Computed values

When a (0 0 1)-oriented HfNi₄P₂ surface in P4₂/mnm (3.5 Å thick film) is calculated with PBEsol, the near-Fermi-level density of states (DOS, window half-width ≈ 0.2 eV) is 0.949 states/eV per atom.